[r²SCAN] Fe5AgGe2 (R3m), close pair: shortest distance between the two Ag atoms = 2.652 Å